compound & system & method & shortest bond from adsorbate Hf to surface Ni [angstrom] \\
\hline
Hf(NMe2)4 adsorbed on bare Ni(111) & coverage 1.20 per nm², intact & vdW-DF2 & 2.92 \\